Crystal	Space group	Case	Method	Remark	Result	lab value
CdIn2GeN4	Pmn21	-	r2SCAN	-	bulk modulus 150 GPa	-
monoclinic NbSb₂(001) deposited on orthorhombic AlGaN₂(010) [wurtzite (10-10)], coincidence cell 2	-	-	r2SCAN+rVV10	this method failed a lab check: work of separation	work of separation 2.63 J/m²	-
hexagonal Nb₂AlC(0001) deposited on 4H SiC(0001)A	-	-	r2SCAN+rVV10	this method failed a lab check: work of separation	work of separation 5.36 J/m²	-
orthorhombic perovskite SrNbO₃(010) deposited on 3C-Ag(100)	-	-	r2SCAN+rVV10	-	work of separation 1.35 J/m²; shortest distance across 2.52 Å; contact potential -2.27 eV	-
cubic Co₂MnSi(110)/orthorhombic MoO₃(100)	-	-	r2SCAN+rVV10 with HSE06 band edges	this method failed a lab check: a barrier's change between two metals on one substrate	electron barrier 0.228 eV; hole barrier 2.97 eV	-
cubic MgS(100) deposited on HfO₂(010) [Pbca]	-	-	r2SCAN+rVV10	-	work of separation 2.00 J/m²; shortest distance across 1.96 Å; interface dipole -1.19 eV	-
In₀.₄₃₇₅Ga₀.₅₆₂₅As₀.₉₃₇₅Sb₀.₀₆₂₅/AlSb₀.₈₇₅As₀.₁₂₅ heterostructure, pseudomorphic on InP(001)	-	-	HSE06 with spin–orbit coupling	-	electron barrier from the first layer into the second 0.895 eV; hole barrier from the first layer into the second -0.258 eV; calculated first layer's gap 0.539 eV; calculated second layer's gap 1.18 eV	-
tetragonal SrHCl(001) deposited on cubic BaS(100)	-	-	r2SCAN+rVV10	-	work of separation 0.242 J/m²; shortest distance across 3.50 Å; interface dipole 0.340 eV	-
cubic TbHg(110) deposited on B1 MgO(100), coincidence cell 2	-	-	r2SCAN+rVV10	-	shortest distance across 2.35 Å; interface dipole 2.18 eV	-
P42/mnm TiO2(110) on Fd-3m Si(111)	-	-	r2SCAN+rVV10	-	shortest distance across 1.70 Å	-
Ca₃Pt/amorphous HfO₂ interface	-	-	r2SCAN	a learned potential made the glass	work function of the parted electrode 2.78 eV	-
P63/mmc Ti(10-11) on Pnma YAlO3(001)	-	-	r2SCAN+rVV10	this method failed a lab check: work of separation	work of separation 2.73 J/m²	-
body-centered cubic W(110) deposited on cubic BAs(110)	-	-	r2SCAN+rVV10	this method failed a lab check: work of separation	work of separation 3.20 J/m²	-
FeAl	Pm-3m	no spin	r2SCAN	-	density 5.99 g/cm³; cohesive energy 4.20 eV/atom; states at Fermi level 1.362 per eV per atom	FeAl (Pm-3m): density = 5.6 g/cm³
amorphous Si₀.₆Al₀.₄O₀.₇₂N₀.₇₂ in contact with 4H-SiC	-	-	r2SCAN with hybrid band edges	a learned potential made the glass; this method failed a lab check: barrier for electrons	electron barrier 1.79 eV	-
TeO₂/TiNBr bilayer	-	-	r2SCAN+rVV10	-	binding energy 12.4 meV/Å²; spacing 3.10 Å; interface dipole 0.00114 eV	-
Cd₃GeO₅	P4/nmm, tetragonal	(1 0 1) slab	r2SCAN	-	surface energy 0.88 J/m2	-
rutile-type RuO₂(100) deposited on α-SrTa₂O₆(100)	-	-	r2SCAN+rVV10	this method failed a lab check: work of separation	work of separation 1.47 J/m²	-
La on top of Si(110)	-	-	r2SCAN	-	interface energy -1.72 J/m²	-
1L-MoSe₂ contacted by Ti(112̄0)	-	-	r2SCAN+rVV10	the sheet didn't stay whole	unrelaxed work of separation 3.62 J/m²; spacing 1.96 Å; work function of the contact 3.29 eV; change of vacuum level on adding the sheet 1.42 eV	-
As₃Ca₂MgMn₃O₃Tb	P4/nmm, tetragonal	-	r2SCAN	4f moments left out	largest atomic moment 3.80 μB; magnetisation 0.00 T; lead of parallel spins over the best other order -452 meV per magnetic atom	-
β-Li₃Sb(110)/half-Heusler YPtSb(110) stack	-	-	r2SCAN+rVV10 with HSE06 band edges	-	valence offset (film less substrate) -0.540 eV; conduction offset (film less substrate) -0.154 eV	-
B1 LiH(100) deposited on cubic GaN(100)	-	-	r2SCAN+rVV10	-	work of separation 2.20 J/m²; shortest distance across 1.61 Å; interface dipole -1.65 eV	-
tetragonal TiSb₂(101)/cubic SrS(100)	-	-	r2SCAN+rVV10 with HSE06 band edges	this method failed a lab check: a barrier's change between two metals on one substrate	electron barrier 1.00 eV; hole barrier 2.41 eV	-
Fm-3m CaS(100) on P-3m1 BaMg2Bi2(0001)	-	-	r2SCAN+rVV10	-	work of separation 0.823 J/m²; shortest distance across 2.55 Å; interface dipole -1.00 eV	-
CsLuNb₂O₈Rb₂	P3̄m1, trigonal	(0001) slab	r2SCAN	-	ionization potential 6.15 eV	-
Be₂Ni₄Zn	I4mm, tetragonal	-	PBEsol	-	magnetic moment 0.00 μB/atom	-
PZr₃	I4̄, tetragonal	(0 0 1) slab	r2SCAN	-	work function 3.67 eV	-
tetragonal TiAl₃(112)/zinc-blende BN(110)	-	-	r2SCAN+rVV10 with HSE06 band edges	this method failed a lab check: a barrier's change between two metals on one substrate	electron barrier 2.82 eV; hole barrier 2.98 eV	-
D0a Cu₃Al(100)/monoclinic HfO₂(101̄)	-	-	r2SCAN+rVV10 with HSE06 band edges	this method failed a lab check: a barrier's change between two metals on one substrate	electron barrier 1.84 eV; hole barrier 3.83 eV	-
cubic LiBr(100)/tetragonal CuGaSe₂(110) stack, coincidence cell 2	-	-	r2SCAN+rVV10 with HSE06 band edges	-	valence offset (film less substrate) -2.04 eV; conduction offset (film less substrate) 2.73 eV	-
cubic NaBr(100) deposited on cubic GaSb(110)	-	-	r2SCAN+rVV10	-	work of separation 0.228 J/m²; shortest distance across 2.93 Å; interface dipole -0.897 eV	-